## antimony arsenide(11-20) surface (space group R3m), t_film = 10.1 Å
r2SCAN+D4 results
VBM depth below vacuum: 4.82 eV

## Li2GaAlO4 (space group C2/m), (010) surface, 7.1 Å film
PBE+D3(BJ) results
VBM depth below vacuum: 5.78 eV

## ZnO, (10-10) film, about 11 Å thick
PBE results
VBM depth below vacuum: 5.82 eV

## chalcopyrite copper indium disulfide(1 1 0) surface (space group I-42d), t_film = 9.9 Å
PBE results
VBM depth below vacuum: 5.08 eV
expt.: CuInS2 (I-42d): ionisation energy = 5.05 eV

## ZrSnS4, nanosheet
PBEsol results
VBM depth below vacuum: 6.50 eV

## ScZnInO4(11-20) surface (space group R3m), t_film = 6.8 Å
PBE results
VBM depth below vacuum: 5.21 eV

## Ge3Si(11-20) surface (space group P3m1), d_slab = 5.9 Å, hydrogen termination
HSE06 results
VBM depth below vacuum: 5.46 eV

## boron nitride(1 1 0) surface (space group F-43m), t_film = 12.8 Å
PBE results
VBM depth below vacuum: 6.67 eV

## MgCd2Te3(0 1 0) surface (space group Imm2), t_film = 20.6 Å
HSE06@PBE results
VBM depth below vacuum: 5.94 eV

## YSc2N3, (110) film, about 9 Å thick ({100} on the underlying cubic axes), with In for the outermost Y
r2SCAN+D3(BJ)-ATM results
VBM depth below vacuum: 4.24 eV

## SnSi3(1 0 0) surface (space group Pmma), d_slab = 5.9 Å, hydrogen termination
r2SCAN results
VBM depth below vacuum: 4.93 eV

## AlB2P3(1 1 0) surface (space group Cmc21), t_film = 10.3 Å
PBE0@PBE results
VBM depth below vacuum: 5.90 eV

## In2NP (space group P3m1), (11-20) surface, 5.7 Å film
PBEsol+D3(BJ) results
VBM depth below vacuum: 5.16 eV

## ZrSiO4 (space group I41/amd), (110) surface, 9.4 Å film
WC results
VBM depth below vacuum: 7.79 eV

## Zn3O2S (space group Imm2), (100) surface, 3.5 Å film
PBE+D3(BJ) results
VBM depth below vacuum: 6.23 eV

## Mo2S3Se (space group P21/m), sheet, 2 layers
rev-vdW-DF2 results
VBM depth below vacuum: 5.91 eV